Simulation summary

* rutile GeO2 (P42/mnm): DD-r2SCANH with spin-orbit coupling excess of the least direct gap over the band gap by DD-r2SCANH 0.00 eV
* RhOF (P21/c, no. 14): DD-r2SCANH with spin-orbit coupling excess of the least direct gap over the band gap by DD-r2SCANH 0.10 eV
* TiCu4Se4 (P-43m, no. 215): DD-r2SCANH with spin-orbit coupling excess of the least direct gap over the band gap by DD-r2SCANH 0.11 eV
* Hg3S2F2 (I213): DD-r2SCANH with spin-orbit coupling excess of the least direct gap over the band gap by DD-r2SCANH 0.16 eV
* clinopyroxene ZnSiO3 (C2/c): DD-r2SCANH with spin-orbit coupling excess of the least direct gap over the band gap by DD-r2SCANH 0.15 eV
* LuSeF (P4/nmm, no. 129): DD-r2SCANH with spin-orbit coupling excess of the least direct gap over the band gap by DD-r2SCANH 0.00 eV
* Mg2BiNa3O6 (C2/m, no. 12): DD-r2SCANH with spin-orbit coupling excess of the least direct gap over the band gap by DD-r2SCANH 0.16 eV
* KClO4 (P6222, no. 180): DD-r2SCANH excess of the least direct gap over the band gap by DD-r2SCANH 0.00 eV
* TaBa2O3N (Cmme, no. 67): DD-r2SCANH with spin-orbit coupling excess of the least direct gap over the band gap by DD-r2SCANH 0.00 eV
* LiSiBO4 (C2221, no. 20): DD-r2SCANH excess of the least direct gap over the band gap by DD-r2SCANH 0.00 eV
* Na3TlP2O8 (C2/m, no. 12): DD-r2SCANH with spin-orbit coupling excess of the least direct gap over the band gap by DD-r2SCANH 0.33 eV
* TaCaO2N (P212121, no. 19): DD-r2SCANH with spin-orbit coupling excess of the least direct gap over the band gap by DD-r2SCANH 0.00 eV
* LiBO2 (P21, no. 4): DD-r2SCANH excess of the least direct gap over the band gap by DD-r2SCANH 0.00 eV
* AlGaLa2O6 (P21/c, no. 14): DD-r2SCANH with spin-orbit coupling excess of the least direct gap over the band gap by DD-r2SCANH 0.00 eV
* Li2Sn3O7 (C2/m): DD-r2SCANH with spin-orbit coupling excess of the least direct gap over the band gap by DD-r2SCANH 0.05 eV
* Si7O2N7H3 (P1, no. 1): DD-r2SCANH excess of the least direct gap over the band gap by DD-r2SCANH 0.15 eV